DFT results

rVV10 predicts that ordered TiW0.5Mo0.5Cr (space group C2/m) (on the lattice of Zr2WCr2Mo) has a density of states within about 0.2 eV of the Fermi level of 0.625 states/eV per atom.
PBEsol gives NdRbO2 (space group R-3m) a density of states within about 0.2 eV of the Fermi level of 1.137 states/eV per atom, a mean Fermi velocity of 0.855 10⁵ m/s, a spin polarisation near the Fermi level of 100 % and a largest spin moment on one atom of 2.840 μB.
LDA gives VAlO3 (space group P63/mmc) a density of states within about 0.2 eV of the Fermi level of 0.923 states/eV per atom, a spin polarisation near the Fermi level of 100 % and a largest spin moment on one atom of 1.557 μB.
EV93 predicts that CuSiS2Se (space group C2/m) (+2.4% biaxial strain in the (001) plane) has a density of states within about 0.2 eV of the Fermi level of 0.665 states/eV per atom.
r2SCAN gives Ag5Ti2 (space group I4/mmm) (+1.5% uniaxial strain along [100], other dimensions held) a density of states within about 0.2 eV of the Fermi level of 0.415 states/eV per atom, an energy relative to the unstrained cell of 1.667 meV/atom and a uniaxial stress, positive in tension of 2.285 GPa.
r2SCAN predicts that Sn4Zn2Ba3 (space group C2/m) (+2% biaxial strain in the (001) plane) has a density of states within about 0.2 eV of the Fermi level of 0.234 states/eV per atom, an energy relative to the unstrained cell of 6.859 meV/atom and a mean in-plane stress, positive in tension of 1.637 GPa.
TASK predicts that Re3S2Se2Te2 (space group P3m1) has a density of states within about 0.2 eV of the Fermi level of 0.756 states/eV per atom.
PBEsol gives Fe2MnSi3 (space group Cmmm) a density of states within about 0.2 eV of the Fermi level of 0.589 states/eV per atom, a spin polarisation near the Fermi level of -50.43 %, a largest spin moment on one atom of 1.581 μB, a magnetocrystalline anisotropy (positive for an easy axis) of -0.054 meV/atom, a magnetocrystalline anisotropy per volume (positive for an easy axis) of -0.670 MJ/m³ and an orbital moment of the most magnetic element of 0.015 μB.
PBEsol predicts that LaGeTeO6 (space group P312) (remark: doubtful: the average over energy may be far from the value at the Fermi level itself, and can even change the other way) has a density of states within about 0.2 eV of the Fermi level of 0.509 states/eV per atom.
PBEsol predicts that BaSbAs2 (space group C2/m) (+6.75% shear strain between [010] and [100]) has a density of states within about 0.2 eV of the Fermi level of 0.141 states/eV per atom, an energy relative to the unstrained cell of 11.43 meV/atom and a shear stress of 1.868 GPa.
vdW-DF3-opt2 predicts that Sr2ZrNbO6 (space group Fm-3m) has a density of states within about 0.2 eV of the Fermi level of 0.211 states/eV per atom.
PBEsol gives Pd3SrGe (space group Imma) a density of states within about 0.2 eV of the Fermi level of 0.417 states/eV per atom, a shear modulus (Hill average) of 32.97 GPa, a Young's modulus (Hill average) of 87.81 GPa, a Poisson's ratio (Hill average) of 0.332, a longitudinal speed of sound in a polycrystal of 4.088 km/s and a transverse speed of sound in a polycrystal of 2.052 km/s.
vdW-DF-cx predicts that Pt2TiS2Se4 (space group P-3m1) (-2% biaxial strain in the (0001) plane) has a density of states within about 0.2 eV of the Fermi level of 0.268 states/eV per atom, an energy relative to the unstrained cell of 7.493 meV/atom and a mean in-plane stress, positive in tension of -2.940 GPa.
PBEsol predicts that V5TaC4 (space group P4/m) has a density of states within about 0.2 eV of the Fermi level of 0.526 states/eV per atom, a shear modulus (Hill average) of 166.6 GPa, a Young's modulus (Hill average) of 422.3 GPa, an elastic constant C11 of 545.1 GPa, an elastic constant C12 of 187.7 GPa and an elastic constant C13 of 190.1 GPa.
r2SCAN predicts that Cr4BC (space group I422) (-0.8% biaxial strain in the (001) plane) has a density of states within about 0.2 eV of the Fermi level of 0.772 states/eV per atom, an energy relative to the unstrained cell of 2.105 meV/atom and a mean in-plane stress, positive in tension of -4.768 GPa.
r2SCAN predicts that plutonium diselenide (space group P4/nmm) (+1.5% biaxial strain in the (001) plane, other dimensions held) has a density of states within about 0.2 eV of the Fermi level of 0.619 states/eV per atom, a spin polarisation near the Fermi level of 74.39 %, a largest spin moment on one atom of 5.014 μB, an energy relative to the unstrained cell of 5.598 meV/atom and a mean in-plane stress, positive in tension of 2.661 GPa.